The (100) face of RuSi$_3$Th in I4mm (6.3 Å film) was studied in HSE06, where its electron work function equals 4.04 eV.
The (110) surface of TaPt2 in I4/mmm (4.8 Å film) was studied in HSE03+SOC, where its electron work function equals 4.82 eV.
A (001) slab of Ag$_6$Au$_3$In$_2$ (about 10 Å thick (on the ordered crystal's own axes), with Cu for the outermost Ag) was studied in HISS, where its computed E$_{gap}$ equals 0.00 eV.
Within SevenNet-l3i5 (machine-learned potential), Va$_{\mathrm{Te}}^{0}$ (next to 2 Cd, 1 Hg and 1 Zn) in Cd$_3$HgTe$_6$Zn$_2$ in Pm (24-atom cell, from the pure elements) is found to have an E$_f$ of 1.75 eV.
Ta$_{\mathrm{Nb}}$ (site 1 of 2) in a sheet of Nb$_2$Se$_3$ (1 in 14) was studied in optB88-vdW (remark: doubtful), where its electron work function equals 5.31 eV.
Within GGA-PBEsol, a (001) slab of AgIrMoW (about 10 Å thick (on the ordered crystal's own axes)) is found to have an electron work function of 4.33 eV.
The (110) face of germanium oxide in C2/m (11.3 Å film) was studied in r²SCAN+rVV10, where its ionization potential (IP) equals 7.46 eV.
Within r²SCAN+D3(BJ), Va$_{\mathrm{N}}^{0}$ (site 2 of 5) in AlGa$_7$N$_5$P$_3$ in Pm (32-atom cell, from the pure elements) (remark: doubtful: it includes the strain energy of another functional's geometry) is found to have an E$_f$ of 2.06 eV.